Simulation summary

crystal & symmetry & case & theory & remark & result \\
\hline
Sn atom adsorbed on the surface of a freestanding 1T-HfS2 monolayer & - & - & DFT-HSE06 & such sites, shapes and spins missed their lab check & height of the Sn atom above the outermost atomic plane (q = +1) 1.68 Å; atomic charge of Sn by Bader partitioning, total charge +1 1.18 e; Sn–S bond length to the nearest neighbor (q = 0) 2.62 Å; height of the Sn atom above the outermost atomic plane (q = 0) 1.69 Å; atomic charge of Sn by Bader partitioning, total charge 0 1.13 e; Sn–S bond length to the nearest neighbor (q = -1) 2.62 Å \\
single Cu adatom at a triangular-microfacet step edge (B step) on the (0001) face of Ti & - & - & transition-state theory on PBEsol & the same calculation in r2SCAN+rVV10 missed its lab check on barriers & jump rate per path parallel to the step at its foot, 25 °C 9.3e+09 s⁻¹; jump rate per path parallel to the step at its foot, 100 °C 2.7e+10 s⁻¹ \\
BAs & F-43m & under uniaxial strain perpendicular to (110), in-plane lattice parameters fixed & DFT-r2SCAN & - & strain energy at 1.2% tensile strain 2.0 meV/atom; strain energy at 3% tensile strain 12.1 meV/atom; strain energy at 6% tensile strain 45.1 meV/atom; strain energy at 9% tensile strain 94.8 meV/atom; strain energy at 12% tensile strain 157.5 meV/atom; strain energy at 15% tensile strain 230.0 meV/atom \\
interstitial H near the interface of Al2O3 on cation-terminated In0.5Ga0.5As(001) & - & 5.1 Å into the amorphous Al2O3 from interface 1, the upper cation-terminated (001) face of In0.5Ga0.5As against Al2O3, bonded to 1 O at charge +1, bonded to 2 Al at charge -1, Fermi level at the VBM of In0.5Ga0.5As, against H2 molecules & DFT-r2SCAN & one site in one model; includes a wider rearrangement of the stack; not checked against measurements & E_form(q = +1) -1.44 eV \\
gas-phase addition of GeH4 to RuO4 to form RuO2(GeH3O)(OH) & - & - & r²SCAN-D4//ωB97X-D3(BJ) & not checked against measurements & ΔrH(298 K) -179.5 kJ mol⁻¹ \\
layered hexagonal AlN co-doped with 16.7 cat% Li and 16.7 cat% Ta, held flat & - & zero pressure, one Al32Li8Ta8N48 SQS & HSE06 on r²SCAN+rVV10 geometries & not checked against measurements & energy relative to the wurtzite-type (B4) structure 34.9 meV per formula unit \\
WSi2 & I4/mmm & Be on W's site & optB86b-vdW on r²SCAN geometries & not checked against measurements; may not be converged with the cell's size & Be impurity formation energy, referenced to bulk Be and bulk W 3.42 eV \\
8-formula-unit SrTiO3 perovskite supercell with 4 Pb substituted for Sr & - & single quasirandom supercell, fully relaxed at zero pressure, P42mc phase, pseudocubic lattice parameters a ≤ b ≤ c & DFT (LDA) & not checked against measurements; omits the quantum motion that keeps real SrTiO3 non-polar; includes local shifts around the defects & average polar displacement of Ti along a 0.000 Å; avg. Ti polar shift ∥ b 0.000 Å; mean polar off-centring of titanium along the c axis 0.170 Å \\
interstitial Cu at the Σ3 (111)[1-10] symmetric tilt grain boundary in rock-salt TiN & - & Γ = 1/0.70 atoms/nm² & DFT-PBEsol & not checked against measurements & segregation energy for the energetically preferred site, interstitial solute in bulk TiN as reference (negative = stable segregation) -0.11 eV \\
complexation of aqueous Sn(OH)4(H2O)2 by C10H16N2O8 to form Sn(C10H12N2O8)(H2O)2 plus 4 H2O & - & ligand, in any protonation state: ethylenediaminetetraacetate & ωB97M-V/C-PCM//B3LYP-D4 with no outer waters & not checked against measurements, and ωB97M-V/SMD's mean absolute error on binding constants is 9.3 log units & decimal logarithm of the equilibrium constant K at 25 °C 28.8 \\
NbN & P-6m2 & carbon interstitial, lowest-energy site, kick-out configuration with C on the N site, C coordinated by 1 N, host N displaced from lattice sites, C referenced to diamond & r²SCAN+rVV10 on rescaled r²SCAN geometries & not checked against measurements & solution energy without ZPE correction 5.23 eV \\
In-Zn-O in the amorphous phase (In:Zn at. ratio 1:2) & - & In atom (with a share of the trapped electrons; neighbours O at 2.16, 2.17, 2.22 and 2.34 Å; nearest metal Zn at 2.80 Å; 1.85 Å from the defect) at an O vacancy holding one H (charge -1; as H on metal; the missing O was bonded to 2 In and 2 Zn; nearest metals In at 1.9 Å, Zn at 2.1 Å, Zn at 2.1 Å, In at 2.2 Å and Zn at 3.5 Å) & r²SCAN ΔSCF & not checked against measurements; a learned potential made the glass; it may ionize in a larger cell; metals trap two of the electrons, and in HSE06 such forms are almost never as stable as charge +1; without the cell's charged background, about 0.2 eV higher per unit of positive charge & core-electron binding energy shift ΔCEBE of In 3d from the In mean in the defect-free film -0.69 eV \\
gas-phase dissociation SbCl3(NMe3)⁻ → SbCl2(NMe3)⁻ + Cl & - & - & ωB97M-V//ωB97X-D3(BJ) & not checked against measurements & energy change on dissociation at 0 K 3.35 eV \\
reaction of H3O⁺(aq) with the SiGe model cluster SiH(GeH3)(OH)-GeH3 that hydrolyzes the Si–Ge bond & - & extra explicit H2O: 3, etchant: 1 mol/L, pathway: direct, no adduct & r²SCAN-D4/SMD//B3LYP-D4 & this method missed its lab check; probably too high, as the hydronium must stay beside the bond; ωB97M-V's barriers for Ge and SiGe are far above those from measured etch rates & maximum Gibbs energy rise from the reactants or any minimum to a later transition state at 25 °C 132.7 kJ mol⁻¹; base-10 logarithm of the per-bond Eyring rate in s⁻¹ at 25 °C and an etchant concentration of 1 mol L⁻¹ -10.5 \\
CH3OH(ads) → CH3O(ads) + H(ads) on Ir(111) at a CO precoverage of 3.9 nm⁻² & - & simulation cell of 1.03 nm² in the surface plane & RPBE//rev-vdW-DF2 & not checked against measurements & energy change of the surface reaction, each species adsorbed on its own 0.45 eV \\
isolated Co_ad on Cu(110) (biaxial tension, ε = 3%) & - & - & transition-state theory on r²SCAN+rVV10 & not checked against measurements; the adatom is metastable, as it's lower once it enters or rearranges the surface & rate constant k_hop(25 °C) per path, easiest direction 8.4e+06 s⁻¹; rate constant k_hop(100 °C) per path, easiest direction 1e+08 s⁻¹; rate constant k_hop(250 °C) per path, easiest direction 1.8e+09 s⁻¹; rate constant k_hop(400 °C) per path, easiest direction 9e+09 s⁻¹ \\
bare cubic TaN(100), distorted & - & surface Ta atom (bonded to 5 N, and to N of the adsorbate; 0.6 Å below the adsorbate-free surface's top heavy atom; one of 2 alike) beside intact adsorbed N2H4, coverage 0.65 per nm² & PBEsol ΔSCF on r²SCAN+rVV10 geometries & its lab check passed, but had no case like this; the thin slab distorts; the surface is metastable, as it has a lower form; the slab is probably too thin, so it may be 0.4 eV off & Ta 4f7/2 relative binding energy (substrate line set to zero) -0.26 eV \\
the first intermediate in the aqueous cleavage of the Si-O bond of Si(CH3)2(OH)-OH (a cluster model of a low-k organosilicate) by water & - & 3 further explicit waters, in pure water, associative path; at this point: adduct & B3LYP-D4/C-PCM & - & length of the Si–O bond to the leaving group 1.830 Å \\
gas-phase abstraction Ti(CH3)2Cp2 + H → Ti(CH2)(CH3)Cp2 + H2 & - & - & PBE0-D3(BJ)//ωB97X-D3(BJ) & the same calculation in ωB97M-V missed its lab check on transition metals' reaction enthalpies & ΔrH(298 K) -25.1 kJ mol⁻¹ \\
adsorbate-free Al(111) & - & reaction OMe* + H* → MeOH (ligand's removal by adsorbed hydrogen; following MeOH → OMe* + H*), 1.10 nm² slab cell & transition-state theory on r²SCAN+rVV10 & not checked against measurements & log10 of the rate coefficient for crossing the barrier, in s⁻¹, at 100 °C -1.5; log10 of the rate coefficient for crossing the barrier, in s⁻¹, at 200 °C 1.7; log10 of the rate coefficient for crossing the barrier, in s⁻¹, at 300 °C 3.8; log10 of the rate coefficient for crossing the barrier, in s⁻¹, at 400 °C 5.3 \\
the reaction Mo(NH2)(HI)I3* → Mo(NH2)I3* + HI* on Mo/N-terminated β-Mo2N(001) & - & - & optB88-vdW//rev-vdW-DF2 & this method puts whole depositions too far uphill; the program warned about an electronic state; close to its periodic image, so may depend on the cell's size & energy change of the surface reaction, each species adsorbed on its own -0.49 eV \\
SiH2I adsorbed on Si-terminated IrSi(011) (axes b < a < c) precovered with 4.4 PF3 per nm² & - & 1.57 nm² cell & rev-vdW-DF2 & this method missed its lab check on clean surfaces; an adsorbed state may be short-lived & formation energy (gas-phase references: SiH4, HI, H2) -0.90 eV; change in adsorption energy relative to the clean surface (positive = weaker binding) 1.68 eV \\
Na2Si2O5 with an amorphous structure & - & reaction Na-O + NH3 → Na-NH2 + H-O of one molecule with one Na-O bond, at one typical 2.28 Å bond of the attacked NaO5 unit, leaving-group O attached to 1 Si and 3 Na, its other bonds at 86°, 99° and 134° to this one & transition-state theory on r²SCAN+rVV10 & not checked against measurements; a learned potential made the glass; other bonds change too; may be several orders of magnitude too high; the search is unsure in glasses with a metal; includes a lasting rearrangement of the glass; no tunnelling or back reaction & log10 of the number of reactions per bond per second at 25 °C when equilibrated with the gas at 1 bar -23.1 \\
Ni & Fm-3m & bromine interstitial, ferromagnetic, most stable configuration, Br surrounded by 6 Ni atoms, Ni lattice allowed to relax & RPBE & - & Br vibrational energy ħω (lowest of three modes, frozen host lattice) 26 meV; energy quantum of the second-highest of the three localised bromine vibrations with the host held fixed 26 meV; highest vibrational mode energy ħω of Br (host atoms fixed) 32 meV \\